Calculated properties

compound  case  functional  remark  reaction energy ΔEr (EFS − EIS) [eV]
a Si dangling bond (backed by three Si) near the interface of HfSiO4 on Si(001)  0.6 Å into the Si from interface 1, the upper (001) face of Si against HfSiO4, total charge 0, reaction: Si• + H2O → Si-OH + H  HISS  one path at one site in one model; the released atom ends up bonded, not free; an end point may not be fully relaxed; the path dips below its start; the path dips below its end; the reactants have a lower arrangement; the products have a lower arrangement; not checked against measurements  0.22
regular Si-N bond near the interface of nitrided SiO2 on the polar faces of 4H-SiC  0.3 Å into the amorphous SiO2 from interface 1, the Si face, (0001), of 4H-SiC against nitrided SiO2, total charge 0, reaction: Si-N + H2 → Si-H + H-N  r²SCAN+rVV10  one path at one site in one model; not checked against measurements  0.77
a regular As-As bond near the interface of Al2O3 on As-terminated In0.5Ga0.5As(001)  1.2 Å into the In0.5Ga0.5As from interface 2, the lower As-terminated (001) face of In0.5Ga0.5As against Al2O3, total charge 0, reaction: As-As + H2O → As-OH + H-As  RPBE  one path at one site in one model; an end point may not be fully relaxed; the path dips below its start; not checked against measurements  0.46
near-interface Si dangling bond with two Si and one O back-bonds at SiO2 on Si-strained Si0.75Ge0.25(001)  0.7 Å into the Si0.75Ge0.25 from interface 2, total charge 0, reaction: Si• + H2O → Si-OH + H  HISS  one path at one site in one model; the released atom ends up bonded, not free; an end point may not be fully relaxed; the path dips below its start; not checked against measurements  -1.06
Ga dangling bond back-bonded to three N atoms near the interface of Si3N4 on the polar faces of GaN  0.6 Å into the GaN from interface 1, the Ga face, (0001), of GaN against Si3N4, total charge 0, reaction: Ga-H → bare Ga + H on a nearby anion  HISS  one path at one site in one model; not checked against measurements  1.50
N dangling bond (backed by three Ga) near the interface of Al2O3 on Al0.25Ga0.75N(0001)  1.0 Å into the Al0.25Ga0.75N from interface 2, the N face, (000-1), of Al0.25Ga0.75N against Al2O3, total charge 0, reaction: N-H + H′2 → N-H′ + HH′  HSE06  one path at one site in one model; not checked against measurements  0.00
Ge dangling bond back-bonded to three Ge atoms near the GeO2/Ge(001) interface  0.9 Å into the Ge from interface 1, total charge 0, reaction: Ge• + HF → Ge-F + H  r²SCAN+rVV10  one path at one site in one model; may include a change elsewhere in the stack; the end is hardly a minimum; not checked against measurements  1.83
regular Hf–O bond near the interface between amorphous InGa3Zn2O8 and amorphous HfO2 on top of it  3.0 Å into the amorphous HfO2 from interface 1, total charge 0, reaction: Hf-O + H2O → Hf-OH + H-O  HISS  one path at one site in one model; an end point may not be fully relaxed; may include a change elsewhere in the stack; the path dips below its start; the reactants have a lower arrangement; the products have a lower arrangement; not checked against measurements  0.27
a regular Zn-O bond near the interface of amorphous HfO2 on amorphous InGaZn4O7  0.2 Å into the amorphous HfO2 from interface 1, total charge 0, reaction: among the atoms of Zn-O + HF, a step that breaks Zn-O, Zn-O, Hf-O, Hf-F, Hf-O, Hf-O, Hf-F, Hf-O and O-H and forms Ga-O, Hf-O, Hf-O, Hf-O, Hf-F, Hf-F and O-H  r²SCAN+rVV10  one path at one site in one model; not checked against measurements  0.41
O vacancy near the interface of the (001) face of monoclinic HfO2 on amorphous SiO2  0.6 Å into the amorphous SiO2 from interface 1, total charge 0, reaction: the O vacancy + H2 → 2 H on its cations  r²SCAN+rVV10  one path at one site in one model; not checked against measurements  -1.47
regular Si-N bond near the interface of nitrided SiO2 on Si(001)  1.5 Å into the amorphous SiO2 from interface 1, total charge 0, reaction: Si-N + HF → Si-F + H-N  HISS  one path at one site in one model; may include a change elsewhere in the stack; not checked against measurements  -0.79
Ga dangling bond back-bonded to three N atoms near the interface of Si3N4 on the polar faces of Al0.25Ga0.75N  0.6 Å into the Al0.25Ga0.75N from interface 1, the metal face, (0001), of Al0.25Ga0.75N against Si3N4, total charge 0, reaction: Ga-H + HF → Ga-F + H2  RPBE  one path at one site in one model; the bonds that change differ from those named; the start was held apart, and is no minimum; not checked against measurements  -2.48
a Si dangling bond (backed by one Ge, one O and one Si) near the interface of HfO2/SiO2 on Si0.75Ge0.25(001) strained to Si  0.6 Å into the Si0.75Ge0.25 from interface 1, the upper (001) face of Si0.75Ge0.25 against SiO2, total charge 0, reaction: Si• + HCl → Si-Cl + H  r²SCAN+rVV10  one path at one site in one model; the molecule starts bonded to another atom; the released atom ends up bonded, not free; an end point may not be fully relaxed; the products have a lower arrangement; not checked against measurements  0.58